Simulation summary

| formula | symmetry | case | method | remark | energy of substitution [eV] |
|---|---|---|---|---|---|
| GeSi11C2 | R3m | N-on-C substitution (site 1 of 2), 1/6 substitution | BEEF-vdW | doubtful: it includes the strain energy of another functional's geometry | -1.17 |